{"compound": "Ca2SnTe2Se", "space_group": "C2/m", "method": "PBEsol", "remark": "doubtful: it relaxed to a cell whose proportions differ from the given one's by over 8%", "bulk modulus B_0 [GPa]": 45}
{"compound": "CuNbAl2", "space_group": "P4/mmm", "method": "PBEsol", "bulk modulus B_0 [GPa]": 147}
{"compound": "calcium gallate (CaGa2O4)", "space_group": "Cmcm", "method": "PBEsol", "bulk modulus B_0 [GPa]": 176}
{"compound": "SrCuPtGa2", "space_group": "I-4m2", "method": "PBEsol", "bulk modulus B_0 [GPa]": 75}